Crystal; Symmetry; Case; Method; Substitutional energy [eV]
tetragonal Ti2BaAs2O; P4/mmm; N(O) center, 1 in 4; DFT-PBE; 2.27